Calculated properties

Bi3TlCs4 [Pmm2], neutral V_Bi defect (site 2 of 3), 32-atom cell, from the pure elements by BLYP (remark: doubtful: it includes the strain energy of another functional's geometry) -> defect formation energy 1.48 eV
GaPdRuZr [I-4m2], neutral Ru_Zr defect, 32-atom cell, from the pure elements by r2SCAN-L (remark: doubtful: it includes the strain energy of another functional's geometry) -> defect formation energy 2.26 eV
ordered SrPd2P1.5Sb0.5 [P-4m2], neutral Sb_i defect, 30-atom cell, from the pure elements by vdW-DF2 (remark: doubtful: it includes the strain energy of another functional's geometry) -> defect formation energy 3.44 eV
Pd5Ag2Bi [C2/m], neutral Ag-on-Pd antisite (next to 4 Ag, 2 Bi and 6 Pd), 32-atom cell, from the pure elements by PET-OMAD-S (machine-learned potential) -> defect formation energy 0.30 eV
Ga2In4PAs5 [Pm], neutral In_Ga defect (site 1 of 2), 24-atom cell, from the pure elements by mBEEF (remark: doubtful: it includes the strain energy of another functional's geometry) -> defect formation energy 0.18 eV
CuNi3Co2 [P-3m1], neutral V_Ni defect, 36-atom cell, from the pure elements by r2SCAN -> defect formation energy 1.57 eV
MgZr6N [P-1], neutral Zr interstitial, 24-atom cell, from the pure elements by r2SCAN -> defect formation energy 2.29 eV
Pt7Mo [I4/mmm], neutral V_Mo defect, 40-atom cell, Pt-rich by PET-MAD-S 1.6 (machine-learned potential) -> defect formation energy -0.07 eV
ordered Cd0.25Hg0.25Zn0.5Te [Amm2], neutral Cu_i defect, 32-atom cell, from the pure elements by r2SCAN-L (remark: doubtful: it includes the strain energy of another functional's geometry) -> defect formation energy 1.93 eV
ordered Sn0.4Ge0.6 [Cm], neutral V_Sn defect (site 4 of 4), 30-atom cell, Sn-rich by PET-OMat-S (machine-learned potential) -> defect formation energy 2.19 eV
ordered MoVS2.5Te1.5 [P3m1], neutral v_Mo defect (next to 6 S), 36-atom cell, from the pure elements by HSE06 (remark: doubtful: it includes the strain energy of another functional's geometry) -> defect formation energy 5.97 eV
Zn2HgCd3Se6 [Cm], neutral V_Se defect (next to 1 Cd, 1 Hg and 2 Zn), 36-atom cell, from the pure elements by r2SCAN -> defect formation energy 1.96 eV
Al4Pt3IrCa2 [P-4m2], neutral V_Al defect (site 1 of 3), 30-atom cell, from the pure elements by PET-OMAD-S (machine-learned potential) -> defect formation energy 2.38 eV
Mo15Nb [Pm-3m], neutral Nb_Mo defect (site 1 of 4), 32-atom cell, Nb-rich by PET-MAD-S 1.6 (machine-learned potential) -> defect formation energy -0.26 eV
Ti2WRu [P4/mmm], neutral W vacancy, 32-atom cell, from the pure elements by vdW-DF2 (remark: doubtful: it includes the strain energy of another functional's geometry) -> defect formation energy 1.64 eV
Al2Zn3Te6 [R3], neutral Al_Zn defect, 33-atom cell, from the pure elements by TM (remark: doubtful: it includes the strain energy of another functional's geometry) -> defect formation energy 1.15 eV
Ni3Pt5Si8 [Pm], neutral V_Pt defect (site 1 of 5), 32-atom cell, from the pure elements by r2SCAN -> defect formation energy 2.02 eV
TiGeO4 [Pmc2_1], neutral V_Ti defect, 24-atom cell, from the pure elements by PBEsol (remark: doubtful) -> defect formation energy 13.24 eV
YLa3Sb4 [Cmmm], neutral V_La defect (site 1 of 2), 32-atom cell, from the pure elements by PBEsol -> defect formation energy 5.54 eV
BaSbGaS4 [P2_1/m], neutral V_S defect (site 3 of 3), 28-atom cell, from the pure elements by PBEsol -> defect formation energy 1.60 eV
RaAs2O6 [P-31m], neutral O vacancy, 27-atom cell, from the pure elements by HSE06 -> defect formation energy 4.06 eV
InSc6YN8 [R3m], neutral V_N defect (site 8 of 8), 48-atom cell, from the pure elements by MACE-MPA-0 (machine-learned potential) -> defect formation energy 3.33 eV
Nb2Sn [I4/mmm], neutral Nb vacancy, 27-atom cell, Nb-rich by PBEsol -> defect formation energy 2.24 eV
ordered Ga0.6Al0.4P0.6Sb0.4 [Cm], neutral P_Al defect, 30-atom cell, from the pure elements by SevenNet-l3i5 (machine-learned potential) -> defect formation energy 2.05 eV
RhPtAl2 [Cmmm], neutral Al vacancy, 32-atom cell, from the pure elements by PBEsol -> defect formation energy 1.94 eV
Zr4ScSe8 [R-3m], neutral Sc_i defect, 26-atom cell, from the pure elements by r2SCAN -> defect formation energy -1.66 eV
In6Mg6Sr [C2/m], neutral In_Mg defect (site 2 of 2), 26-atom cell, from the pure elements by HSE06 (remark: doubtful: it includes the strain energy of another functional's geometry) -> defect formation energy 0.17 eV
Zn2ScGe [P4/mmm], neutral H_i defect, 32-atom cell, from the pure elements by PET-OMat-S (machine-learned potential) -> defect formation energy 0.35 eV
Ga3BN2As2 [Cm], neutral N_B defect, 32-atom cell, from the pure elements by PET-OMat-S (machine-learned potential) -> defect formation energy 3.48 eV
SrLaAg2Ge2 [P-3m1], neutral H interstitial, 24-atom cell, from the pure elements by r2SCAN -> defect formation energy -0.30 eV
AgPdLa2Ge2 [P-6m2], neutral N_i defect, 24-atom cell, from the pure elements by HSE06 (remark: doubtful: it includes the strain energy of another functional's geometry) -> defect formation energy -0.45 eV
MgCdZn2O4 [Cmmm], neutral Mg-on-Cd antisite, 32-atom cell, from the pure elements by LDA (remark: doubtful: it includes the strain energy of another functional's geometry) -> defect formation energy -3.61 eV